Ta2Nb2CrN5 [I4mm]
functional: PBEsol+DMFT
remark: not the ground state
largest lasting moment of a d shell in the paramagnet: 2.909 μB
largest instantaneous moment of a d shell: 3.137 μB

2H-NbS2 [P63/mmc]
functional: PBEsol+DMFT
largest lasting moment of a d shell in the paramagnet: 0.265 μB
largest instantaneous moment of a d shell: 1.694 μB